Computed values

Task: estimate the HSE06 result for Mg₂Cd₂ZnO₅ in Cm.
Answer: computed E_g (direct) 2.383 eV

Task: estimate the HSE06 result for K3TaSeTe3 in R3m.
Answer: computed E_g (direct) 1.952 eV

Task: estimate the GLLB-SC result for a 2D slab of NbSe₂Cl₂ (+1% uniaxial strain in its plane, at right angles to a shortest lattice vector).
Answer: computed E_g (direct) 2.151 eV

Q: What does HSE06 give for MgGa2HfO6 in R3?
A: The computed E_g (direct) is 5.498 eV.

Task: estimate the HSE06 result for MgZn₃Hg₂Te₆ in C2 (-1.6% biaxial strain in the (001) plane).
Answer: computed E_g (direct) 1.520 eV, energy difference ΔE with respect to the unstrained lattice 2.470 meV per atom and mean in-plane stress σ_∥ (positive = tensile) -0.888 GPa

Q: What does HSE06 give for La₃Cu₃Bi₄ in I-43d (-1% uniaxial strain along [110])?
A: The computed E_g (direct) is 0.575 eV.

Q: What does DD-r2SCANH give for CO2-III in Cmce (-2.4% uniaxial strain along [100])?
A: The computed E_g (direct) is 12.37 eV.

Q: What does PBEsol+D3(BJ) give for C₃₄H₂₈N₄ in C2/m (at 3 GPa)?
A: The computed E_g (direct) is 0.933 eV.